First-principles data

## ordered Mg0.2Cd0.8O in I4/m
DD-RSH-CAM with spin-orbit coupling results
theoretical smallest vertical gap relative to the band gap E_g, both from DD-RSH-CAM: 1.23 eV

## arsenic telluride in P21/c
DD-RSH-CAM with spin-orbit coupling results
theoretical smallest vertical gap relative to the band gap E_g, both from DD-RSH-CAM: 0.17 eV

## Cu2Hg2CdBe3Al2Te10 in C2
DD-RSH-CAM with spin-orbit coupling results
theoretical smallest vertical gap relative to the band gap E_g, both from DD-RSH-CAM: 0.00 eV

## Be2GaGeSiN5 in P21
DD-RSH-CAM with spin-orbit coupling results
theoretical smallest vertical gap relative to the band gap E_g, both from DD-RSH-CAM: 0.00 eV